Simulation summary

We ran PBEsol on the (100) surface plane of monoclinic NiNaO2 (5.0 Å thick film) and found that its VBM depth below vacuum is 6.43 eV.
When chalcopyrite GaCuSe2 is calculated with SCAN (remark: doubtful: it includes the strain energy of another functional's geometry), the ΔHf is -0.52 eV atom⁻¹. When it is measured, the formation enthalpy is -316.6 kJ/mol.
We ran PET-OMAD-S (machine-learned potential) on the (110) surface plane of CsCl-type AuCs (12.4 Å thick film) and found that its surface energy σ is 0.17 J/m2.
When ordered Sn0.5Ge0.5Bi2Te4 [C2/m, no. 12] is calculated with vdW-DF-C09 (remark: doubtful: it includes the strain energy of another functional's geometry), the ΔHf is -0.22 eV atom⁻¹.
When the (010) surface plane of NaNO2 [Imm2, no. 44] (13.6 Å thick film) is calculated with LAK (remark: doubtful: it includes the strain energy of another functional's geometry), the surface energy σ is 0.52 J/m2.
We ran rev-vdW-DF2 on a neutral Mo-on-W antisite in WMoSe4 [C2/m] (24-atom cell, from the pure elements) and found that its formation energy E_f is -0.39 eV.
We ran LAK on famatinite-type Cu3AsSe4 and found that its mean density of states in a window of roughly ±0.4 eV centred on EF is 0.310 states/eV per atom.
When the (101) surface plane of CuAl2-type FeGe2 (3.7 Å thick film) is calculated with PBEsol (remark: not the ground state), the vacuum work function is 4.54 eV.